{"compound": "product complex of the gas-phase reaction Al(CH3CH(CH3)O)(CH3)2 + HOSiH2OSiH2OH → Al(OSiH2OSiH2OH)(CH3)2 + CH3CH(CH3)OH", "system": "singlet; second reactant: a molecular model of a pair of neighbouring silanols; surface modeled: silica", "method": "PW6B95-D3(BJ)//ωB97X-D3(BJ)", "remark": "not checked against measurements", "ΔH(298 K) relative to separated reactants [kJ/mol]": -157.2}
{"compound": "pre-reaction complex of the gas-phase insertion ZrCl4 + SiCl2 → Zr(SiCl3)Cl3", "system": "total electron spin 0", "method": "r2SCAN-D4//ωB97X-D3(BJ)", "remark": "not checked against measurements", "ΔH(298 K) relative to separated reactants [kJ/mol]": -63.5}